Simulation summary

Within PBEsol on r2SCAN+rVV10 geometries, a slab model of the orthorhombic Pbcn Hf<sub>0.5</sub>Zr<sub>0.5</sub>O<sub>2</sub> (100) surface (free-standing, 6 cation layers) (orientation referred to a 4.9 Å × 5.7 Å × 5.2 Å cell, cation planes alternately Hf and Zr, 1 surface O replaced 1:1 with NH per 30 Å² on each face) (remark: not checked against measurements; it may have no barrier to the lower form; sensitive to the arrangement of H; only metastable) is found to have a magnitude of the difference between its faces' vacuum levels of 0.00 eV.